Formula	Symmetry	Theory	Result
Lu2Cu(SO4)2(TeO3)2	P-1	r2SCAN+U	largest sphere-integrated spin magnetic moment 0.73 μB
trigonal VRuCaO6	#163	r²SCAN	largest sphere-integrated spin magnetic moment 1.53 μB
monoclinic WYBa2O6	#12	r2SCAN+U	largest sphere-integrated spin magnetic moment 0.42 μB
triclinic V3LiO6	#1	r2SCAN+U	largest sphere-integrated spin magnetic moment 1.44 μB
hexagonal Eu3K5Cl12	#189	r2SCAN+rVV10	largest sphere-integrated spin magnetic moment 6.58 μB
hexagonal Co3Mg2Si	#194	r²SCAN	largest sphere-integrated spin magnetic moment 1.64 μB; energy change from the most favourable altermagnetic order to the most favourable competing order -172 meV per magnetic atom
triclinic Al2MnSe3S	#1	r²SCAN	largest sphere-integrated spin magnetic moment 4.24 μB
TlFeMo2O8	Pnma	r2SCAN+U	largest sphere-integrated spin magnetic moment 4.03 μB; energy change from the most favourable altermagnetic order to the most favourable competing order -0.9 meV per magnetic atom